r2SCAN meta-GGA gives Al4NiYGe2 (R-3m) a Re(ε) at 633 nm of 15 and an ε″(633 nm) of 20.
r2SCAN meta-GGA gives CuAgSe (C2/m) a Re(ε) at 633 nm of 7.6 and an ε″(633 nm) of 5.4.
r2SCAN meta-GGA gives Dy12Re5C15 (P-62m) a Re(ε) at 633 nm of 10 and an ε″(633 nm) of 13.
r2SCAN meta-GGA gives NbHfSi (Pnma) a Re(ε) at 633 nm of 3.6 and an ε″(633 nm) of 22.
r2SCAN meta-GGA gives Pd3Ag4Bi (I4/mmm) a Re(ε) at 633 nm of -9.7 and an ε″(633 nm) of 16.
r2SCAN meta-GGA gives MgRhSi (Pnma) a Re(ε) at 633 nm of -4.8 and an ε″(633 nm) of 18.
r2SCAN meta-GGA gives Ga4PtY (Cmcm) a Re(ε) at 633 nm of -3.2 and an ε″(633 nm) of 28.
r2SCAN+rVV10 predicts that BiHf (Pmmn) has a Re(ε) at 633 nm of 9.2 and an ε″(633 nm) of 15.
r2SCAN meta-GGA gives Ba2CuAg (Pmc21) a Re(ε) at 633 nm of -6.9 and an ε″(633 nm) of 11.
r2SCAN meta-GGA gives LaPt3 (R-3m) a Re(ε) at 633 nm of -2.2 and an ε″(633 nm) of 26.
r2SCAN meta-GGA predicts that Cd3AgCa4 (R-3m) has a Re(ε) at 633 nm of -2.6 and an ε″(633 nm) of 3.7.
r2SCAN meta-GGA gives CrMo6V2 (P-3m1) a Re(ε) at 633 nm of -0.64 and an ε″(633 nm) of 30.
r2SCAN meta-GGA predicts that Sn3Ni4La2Ge (P-4m2) has a Re(ε) at 633 nm of -1.6 and an ε″(633 nm) of 14.
r2SCAN meta-GGA gives WNb14Ge (Cmmm) a Re(ε) at 633 nm of -5.9 and an ε″(633 nm) of 24.
r2SCAN meta-GGA predicts that ZnTi3CN (P-3m1) has a Re(ε) at 633 nm of 2.3 and an ε″(633 nm) of 19.
r2SCAN meta-GGA gives TiNb5Ru10B4 (P4/m) a Re(ε) at 633 nm of 28 and an ε″(633 nm) of 32.
r2SCAN meta-GGA gives Fe5MoTi2B2 (P4/mbm) a Re(ε) at 633 nm of 19 and an ε″(633 nm) of 44.
r2SCAN meta-GGA predicts that SnZnCuHf (Pmmm) has a Re(ε) at 633 nm of 7.4 and an ε″(633 nm) of 19.
r2SCAN meta-GGA gives MnCrV (P4mm) a Re(ε) at 633 nm of 4.6 and an ε″(633 nm) of 22.
r2SCAN meta-GGA gives In11Mg3 (Immm) a Re(ε) at 633 nm of -36 and an ε″(633 nm) of 22.
r2SCAN meta-GGA predicts that Y2RhAl8 (P4/mmm) has a Re(ε) at 633 nm of 3.6 and an ε″(633 nm) of 25.
r2SCAN meta-GGA predicts that ZnRuNiTa (I-4m2) has a Re(ε) at 633 nm of 12 and an ε″(633 nm) of 27.
r2SCAN meta-GGA predicts that Mg6GaSn2 (Immm) has a Re(ε) at 633 nm of 22 and an ε″(633 nm) of 3.6.
r2SCAN meta-GGA predicts that Ga2Cu2ZrY (P-6m2) has a Re(ε) at 633 nm of 0.11 and an ε″(633 nm) of 15.